Computed values

formula & space group & method & remark & result \\
\hline
orthorhombic NaCd$_{30}$MoTe$_{24}$Se$_{8}$ & Cmm2 & r2SCAN+rVV10 & - & crystallographic density D$_{x}$ 5.67 g/cm³; signed distance to the hull of all other phases (positive above) 54 meV/atom; atomisation energy per atom 2.54 eV per atom; DOS(E$_{F}$) 0.00 per eV per atom \\
Y16CuSi11 & P-4 & DFT-r2SCAN & the magnetic order is undecided & net magnetic moment μ 0.1 μB per atom \\